We ran TASK on the point defect Nb(Al) in AlSb (substitution level 1/16) and found that its net spin moment of the cell is 1.996 μB and its largest spin moment on one atom is 1.672 μB.

We ran r2SCAN0 on Au substituting for Zn in CdZnSi2As4 [I-4] (1 in 8) (remark: doubtful) and found that its net spin moment of the cell is 1 μB.

We ran AK13 on the neutral point defect H(i) in Bi2Ba4O [P21/m] (supercell size: 28 atoms) (remark: doubtful: the moment doesn't fit the electron count, so bands are partly filled on this k-mesh) and found that its net spin moment of the cell is 0.731 μB and its largest spin moment on one atom is 0.103 μB.

When the neutral point defect V(Ba) in RuBa2H6 [Fm-3m] (supercell size: 36 atoms) is calculated with r2SCAN, the net spin moment of the cell is 2 μB.

We ran r2SCAN on the point defect Al(Mn) in AlB2-type MnB2 (substitution level 1/8) (remark: not the ground state; doubtful) and found that its net spin moment of the cell is 20.61 μB.

We ran DSH on Sb substituting for Be in wurtzite BeO [P63mc] (1 in 24) and found that its net spin moment of the cell is 1 μB and its largest spin moment on one atom is 0.516 μB.

When the point defect Mn(W) in monoclinic WMgO4 (substitution level 1/4) is calculated with r2SCAN-L, the net spin moment of the cell is 1 μB and the largest spin moment on one atom is 1.087 μB.

When the point defect La(Sr) in MgSrSe2 [R-3m] (substitution level 1/7) is calculated with HSE06 (remark: doubtful), the net spin moment of the cell is 0.250 μB and the largest spin moment on one atom is 0.064 μB.

When the point defect Pb(In) in Ga2InN3 [Pmn21] (substitution level 1/4) is calculated with BEEF-vdW (remark: doubtful), the net spin moment of the cell is 0.123 μB and the largest spin moment on one atom is 0.028 μB.

When the neutral point defect V(Hg) in Hg2NaKBr6 [R-3] (supercell size: 40 atoms) is calculated with PBEsol, the net spin moment of the cell is 2 μB and the largest spin moment on one atom is 0.148 μB.

We ran r2SCAN on the point defect Mn(Cu) in CuNiRu2 [P4/mmm] (substitution level 1/9) (remark: doubtful: the cells may be in different spin or electronic states, so their differences needn't come from the stated change) and found that its net spin moment of the cell is 4.463 μB.

When the point defect Mn(Cd) in chalcopyrite SnCdAs2 [I-42d] (substitution level 1/8) is calculated with r2SCAN, the net spin moment of the cell is 5 μB and the largest spin moment on one atom is 4.352 μB.

When the point defect As(S) in SnPbLi2S2Se2 [C2] (substitution level 1/8) is calculated with LDA, the net spin moment of the cell is 1 μB and the largest spin moment on one atom is 0.217 μB.

When the point defect Sb(Se) (next to 2 Ba, 1 Ca and 3 Sr) in CaSr2BaSe4 [P2/m] (substitution level 1/16) is calculated with DD-RSH-CAM, the net spin moment of the cell is 1 μB and the largest spin moment on one atom is 0.504 μB.

When the point defect Ge(Cu) in eta-Cu2Ti4O (substitution level 1/8) is calculated with HSEsol, the net spin moment of the cell is 5.583 μB and the largest spin moment on one atom is 0.550 μB.

We ran MVS on the neutral point defect V(I) in EuBrI [Pnma] (supercell size: 24 atoms) and found that its net spin moment of the cell is 55 μB and its largest spin moment on one atom is 6.666 μB.

We ran r2SCAN on a neutral P vacancy (next to 3 Ag, 1 Cd and 3 La) in LaAgCdP2 [P3m1] (45-atom cell) (remark: doubtful) and found that its net spin moment of the cell is 0.250 μB and its largest spin moment on one atom is 0.026 μB.

When the neutral point defect V(In) (site 1 of 2) in In2ScYN4 [P2/m] (supercell size: 32 atoms) is calculated with r2SCAN+D3(BJ), the net spin moment of the cell is 3 μB and the largest spin moment on one atom is 0.368 μB.

When the neutral point defect V(Rh) in BiRh2Ba3O9 [P-3m1] (supercell size: 30 atoms) is calculated with HSE06 (remark: doubtful: the moment doesn't fit the electron count, so bands are partly filled on this k-mesh), the net spin moment of the cell is 6.5 μB and the largest spin moment on one atom is 1.300 μB.

We ran r2SCAN+D3(BJ)-ATM on the point defect Y(Sr) (8-fold site) in IrSr3O6 [P21/c] (substitution level 1/12) (remark: not the ground state) and found that its net spin moment of the cell is 11 μB and its largest spin moment on one atom is 1.317 μB.

When a neutral Al vacancy (4-fold site) in NiAl2O4 [Imma] (28-atom cell) is calculated with PBEsol, the net spin moment of the cell is 4.999 μB and the largest spin moment on one atom is 0.990 μB.

We ran PBEsol+U+SOC on Gd substituting for Nb in ferroelectric LiNbO3 [R3c] (1 in 8) and found that its net spin moment of the cell is 5.002 μB, its largest spin moment on one atom is 6.741 μB and its largest orbital moment on one atom, in size is 0.006 μB.

When the neutral point defect Se(P) in AlPSe3 [C2/m] (supercell size: 30 atoms) is calculated with SCAN+rVV10, the net spin moment of the cell is 1.001 μB and the largest spin moment on one atom is 0.283 μB.

We ran PBEsol on Al substituting for Rh in CuRhF6 [R-3] (1 in 4) and found that its net spin moment of the cell is 8 μB and its largest spin moment on one atom is 0.843 μB.

We ran r2SCAN on the neutral point defect V(Sc) (site 1 of 2) in NbTaSc2O8 [C2] (supercell size: 24 atoms) and found that its net spin moment of the cell is 3 μB and its largest spin moment on one atom is 0.637 μB.

When the point defect Ti(Zn) in stannite ZnCu2SiTe4 (substitution level 1/5) is calculated with PBEsol (remark: doubtful: the moment doesn't fit the electron count, so bands are partly filled on this k-mesh), the net spin moment of the cell is 1.249 μB and the largest spin moment on one atom is 1.057 μB.

When the point defect Sn(Al) (site 1 of 3) in ordered In0.625Al0.375As [R3m] (substitution level 1/9) is calculated with PBEsol (remark: doubtful: it relaxed to a cell whose proportions differ from the given one's by over 8%), the net spin moment of the cell is 0.374 μB and the largest spin moment on one atom is 0.054 μB.

When the point defect S(O) in FeK3O2 [P41212] (substitution level 1/8) is calculated with BLYP+U, the net spin moment of the cell is 12 μB and the largest spin moment on one atom is 2.947 μB.

We ran HSE03 on the point defect P(Se) (next to 1 Mg and 3 Zn) in ordered Mg0.5Zn0.5Se [P3m1] (substitution level 1/18) (remark: doubtful) and found that its net spin moment of the cell is 1 μB.

We ran r2SCAN+rVV10 on the point defect Sb(S) (next to 1 Bi and 2 In) in InBi2S4I [C2/m] (substitution level 1/24) and found that its net spin moment of the cell is 1 μB and its largest spin moment on one atom is 0.204 μB.

When the neutral point defect Ru(Mn) in RuMn2C6N6 [P-31m] (supercell size: 30 atoms) is calculated with PBEsol, the net spin moment of the cell is 5 μB and the largest spin moment on one atom is 4.389 μB.

We ran PBEsol+U on Cl substituting for O (6-fold site) in Na4NpO5 [I4/m] (1 in 15) and found that its net spin moment of the cell is 4 μB and its largest spin moment on one atom is 1.953 μB.